[OFR2] FeCoNi₂ in No. 123, ε_biax = -2% in the (001) plane: density of states within about 0.2 eV of the Fermi energy = 0.515 states/eV per atom, mean Fermi velocity ⟨v_F⟩ = 4.208 10⁵ m/s, spin polarisation of the electronic states near the Fermi level = -37.32 %, maximum spin magnetic moment on a single atom = 2.750 Bohr magnetons, strain energy = 10.88 meV atom⁻¹, average of the two in-plane principal stresses (tension taken as positive) = -7.977 GPa
[DFT-LDA] delta1-MoN: density of states within about 0.2 eV of the Fermi energy = 0.518 states/eV per atom, mean Fermi velocity ⟨v_F⟩ = 6.543 10⁵ m/s
[r²SCAN+rVV10] Hf₂TaN₂ in No. 166: density of states within about 0.2 eV of the Fermi energy = 0.328 states/eV per atom
[HSE] In₂Al₃N₃P₂ in No. 160: density of states within about 0.2 eV of the Fermi energy = 0.054 states/eV per atom
[SCAN+rVV10] Mo6PtAg in Pm-3: density of states within about 0.2 eV of the Fermi energy = 0.805 states/eV per atom
[r²SCAN] Pd₂Si₃ in No. 194, lattice fixed to that of Ni₂Si₃: density of states within about 0.2 eV of the Fermi energy = 0.203 states/eV per atom
[LDA (VWN)] TiCo₂Pt in No. 123, ε_biax = -1.5% in the (001) plane: density of states within about 0.2 eV of the Fermi energy = 0.980 states/eV per atom, mean Fermi velocity ⟨v_F⟩ = 2.339 10⁵ m/s, spin polarisation of the electronic states near the Fermi level = -53.78 %, maximum spin magnetic moment on a single atom = 1.028 Bohr magnetons
[r²SCAN] W₂MoSi₆ in No. 69: density of states within about 0.2 eV of the Fermi energy = 0.067 states/eV per atom
[LDA+SOC] HfRh₂Ni in No. 123: density of states within about 0.2 eV of the Fermi energy = 1.047 states/eV per atom
[r²SCAN+SOC] ScPt₂Zn in No. 139, -0.75% strain applied along the [100] axis: density of states within about 0.2 eV of the Fermi energy = 0.295 states/eV per atom, mean Fermi velocity ⟨v_F⟩ = 7.168 10⁵ m/s, strain energy = 0.372 meV atom⁻¹, uniaxial stress σ (positive in tension) = -0.969 GPa
[SCAN] Na₂PtP₂ in No. 63: density of states within about 0.2 eV of the Fermi energy = 0.083 states/eV per atom
[HSE] InLiSn in F-43m: density of states within about 0.2 eV of the Fermi energy = 0.388 states/eV per atom, mean Fermi velocity ⟨v_F⟩ = 12.48 10⁵ m/s
[r²SCAN] Ba₂AuIn₃ in No. 8: density of states within about 0.2 eV of the Fermi energy = 0.632 states/eV per atom
[WC] BaPt₂Zn₃ in No. 191: density of states within about 0.2 eV of the Fermi energy = 0.384 states/eV per atom
[SCAN] SrCaPdGa in No. 38: density of states within about 0.2 eV of the Fermi energy = 0.551 states/eV per atom, mean Fermi velocity ⟨v_F⟩ = 5.052 10⁵ m/s
[r²SCAN-L] MgAgSe₂O₆ in No. 12, -1.2% strain applied along the [100] axis: density of states within about 0.2 eV of the Fermi energy = 0.272 states/eV per atom, strain energy = 0.384 meV atom⁻¹, uniaxial stress σ (positive in tension) = -0.305 GPa
[GGA-PBEsol] Ca₃InO in No. 221: density of states within about 0.2 eV of the Fermi energy = 0.719 states/eV per atom
[DFT-LDA] BaAgAl₂Si in No. 44: density of states within about 0.2 eV of the Fermi energy = 0.264 states/eV per atom
[r²SCAN] Ti₂MoPd₃Ge₃ in No. 38: density of states within about 0.2 eV of the Fermi energy = 0.710 states/eV per atom
[HSE03] TiV4W in F-43m: density of states within about 0.2 eV of the Fermi energy = 1.379 states/eV per atom
[rev-vdW-DF2] Sc₃Te₂Se in No. 164: density of states within about 0.2 eV of the Fermi energy = 0.785 states/eV per atom
[DFT-LDA] TaCuGe in No. 194, lattice fixed to that of ZrCuGe: density of states within about 0.2 eV of the Fermi energy = 0.488 states/eV per atom
[WC] IrCu in No. 166: density of states within about 0.2 eV of the Fermi energy = 1.166 states/eV per atom, mean Fermi velocity ⟨v_F⟩ = 3.751 10⁵ m/s, directionally averaged bare plasma frequency = 7.029 eV, basal-plane Drude plasma energy ħω_p = 7.604 eV, ω_p ∥ c = 5.708 eV, orientationally averaged ρλ figure of merit = 5.311 10⁻¹⁶ Ω m²
[r²SCAN] W₂RhC in No. 194: density of states within about 0.2 eV of the Fermi energy = 0.566 states/eV per atom